Computed values

Q: What does HSE give for oxygen vacancy with 2 incorporated hydrogen atoms near the interface of amorphous Al2O3 on amorphous InGaZnO4 (a-InGaZnO4 side of interface 1, d = 2.4 Å) (remark: one site in one model; a nearby site is lower; a lower state of another sort isn't counted; a lower structure may be missing; the passivant doesn't stay bonded at the defect; includes a wider rearrangement of the stack; not checked against measurements)?
A: The total detachment energy of 2 H to free atoms, Fermi level at the valence band edge of amorphous InGaZnO4 is 10.70 eV and the passivation energy gain relative to 2 free H atoms (positive = bound), for a midgap Fermi level in a-InGaZnO4 is 8.07 eV.

Q: What does HISS give for an O vacancy with added 2 H near the interface of amorphous Al2O3 on amorphous InGaZn4O7 (6.4 Å into the amorphous InGaZn4O7 from interface 1) (remark: one site in one model; a lower structure may be missing; the passivant doesn't stay bonded at the defect; a nearby site is lower; a lower state of another sort isn't counted; includes a wider rearrangement of the stack; not checked against measurements)?
A: The energy required to remove 2 H as free atoms, with the charge staying at +2 is 6.48 eV.

Q: What does HISS give for an O vacancy with added 2 H near the interface of amorphous SiO2 on amorphous InGaZnO4 (3.3 Å into the amorphous InGaZnO4 from interface 1) (remark: one site in one model; includes a wider rearrangement of the stack; a lower structure may be missing; the passivant doesn't stay bonded at the defect; an unsure charge correction; not checked against measurements)?
A: The total detachment energy of 2 H to free atoms, Fermi level at the valence band edge of amorphous InGaZnO4 is 11.56 eV and the passivation energy gain relative to 2 free H atoms (positive = bound), for a midgap Fermi level in a-InGaZnO4 is 8.01 eV.

Task: estimate the HSE result for oxygen vacancy with 2 incorporated hydrogen atoms near the interface of amorphous HfO2 on amorphous InGaZn4O7 (a-HfO2 side of interface 1, d = 0.2 Å) (remark: one site in one model; includes a wider rearrangement of the stack; not checked against measurements).
Answer: energy required to remove 2 H as free atoms, with the charge staying at +1 3.00 eV